Crystal  Symmetry  Theory  Resistivity temperature coefficient α at room temperature [% per K]  77 K resistivity [uOhm cm]  Lowest 8 nm nanowire resistivity among the three axes at room temperature [uOhm cm]  Current-weighted electron mean free path at room temperature [nm]  Drude relaxation time at room temperature [fs]  Electronic thermal conductivity LσT at room temperature (Wiedemann–Franz) [W m-1 K-1]
LaNiP  P63/mmc  DFT (r2SCAN)  0.37  10  71  4.6  13  11
CaLaCu4  Immm  DFT (r2SCAN)  0.35  5.4  31  5.7  9.4  28
La2Ni2In  P4/mbm  DFT (r2SCAN)  0.34  15  63  2.6  5.5  11
ZrPtAl  P-62c  PBEsol+SOC  0.36  28  79  2.7  9.9  4.7